1. bare monoclinic WO3(001), recoil ejection of WO from the surface, kick along the outward normal to the group WO as a whole, which has 5 W-O bonds to the surface and whose W lies 1.65 Å below the highest atom, 1.08 nm² cell at 0 K, one trajectory after a recoil of 13.67 eV, the departing fragment being the kicked atoms with any ligands that hung on them, less any that have broken away: r2SCAN molecular dynamics (remark: may be off, as the trajectory didn't conserve energy well) μ of the departing fragment within its integration spheres at 179.51 fs 0.00 μ_B, μ of the departing fragment within its integration spheres at 218.5 fs 0.00 μ_B, μ of the departing fragment within its integration spheres at 260.5 fs 0.00 μ_B, μ of the departing fragment within its integration spheres at 311.5 fs 0.00 μ_B, μ of the departing fragment within its integration spheres at 356.5 fs 0.00 μ_B
2. AlN(0001), with NH2 on three in four of the top Al atoms and NH3 on the rest, then modified (NH2 replaced by F: 1.0 per nm²), recoil ejection of AlF from the surface, AlF given 15.69 eV along the outward surface normal as one unit, bound by 3 Al-N bonds, Al 2.52 Å beneath the top atom, 1.00 nm² cell, T = 0 K, one MD run, leaving fragment counted as the kicked atoms and any ligands that stayed on them, without those that detached: r2SCAN molecular dynamics (remark: may be off, as the trajectory didn't conserve energy well) μ of the departing fragment within its integration spheres at 90.61 fs 0.25 μ_B, μ of the departing fragment within its integration spheres at 175.72 fs 0.00 μ_B, μ of the departing fragment within its integration spheres at 211.72 fs 0.00 μ_B, μ of the departing fragment within its integration spheres at 236.56 fs 0.00 μ_B, μ of the departing fragment within its integration spheres at 265.68 fs 0.00 μ_B
3. monoclinic HfO2(-111), initially bare, with O replaced by S at 5.3 per nm², recoil ejection of HfS3 from the surface, 17.5 eV recoil along the outward surface normal applied to HfS3 as a unit, bridging ligands included, 3 Hf-O and 5 S-Hf surface bonds, Hf 1.44 Å beneath the topmost atom, 1.31 nm² supercell, T = 0 K, single MD trajectory, fragment taken as the kicked atoms with any ligands carried along, less any that detached: r2SCAN molecular dynamics μ of the departing fragment within its integration spheres at 176.72 fs 0.00 μ_B, μ of the departing fragment within its integration spheres at 194.71 fs 0.00 μ_B, μ of the departing fragment within its integration spheres at 223.99 fs 0.00 μ_B, μ of the departing fragment within its integration spheres at 271.9 fs 0.00 μ_B
4. (-111) surface of monoclinic ZrO2, originally clean, then Cl-substituted (O replaced by 2 Cl, 3.0 per nm²), recoil ejection of ZrCl from the surface, one trajectory at a recoil energy of 21.91 eV, collective outward-normal kick to ZrCl including bridging ligands, 4 Zr-O, 1 Zr-Cl and 1 Cl-Zr surface bonds, Zr 2.35 Å below the highest atom, 1.33 nm² cell, 0 K, departing species defined as the kicked atoms and any ligands hanging on them, excluding any that split off: r2SCAN molecular dynamics μ of the departing fragment within its integration spheres at 9.17 fs 0.00 μ_B, μ of the departing fragment within its integration spheres at 19.05 fs 0.00 μ_B, μ of the departing fragment within its integration spheres at 29.54 fs 0.00 μ_B, μ of the departing fragment within its integration spheres at 40.68 fs 0.00 μ_B, μ of the departing fragment within its integration spheres at 54.04 fs 0.00 μ_B, μ of the departing fragment within its integration spheres at 70.72 fs 0.00 μ_B